DFT results

| Compound | Space group | System | Functional | Remark | Result | experiment |
|---|---|---|---|---|---|---|
| HgN2 | C2/m | - | r2SCAN meta-GGA | doubtful | V/N 26 Å³ per atom | - |
| BaCuSn | P63/mmc | - | vdW-DF-C09 | - | density of states N(E) averaged over approximately EF ± 0.2 eV 0.971 states/eV per atom | - |
| Al2Te3 | Imm2 | - | DSH | - | theoretical Eg^dir 2.009 eV | Al2Te3 (hexagonal, P63mc): band gap = 2.2 eV |
| NaLiCdO2 | P3m1 | ε_biax = +3% in the (11-20) plane, all other strains zero | HSE06 hybrid DFT | - | theoretical E_gap 2.3 eV | - |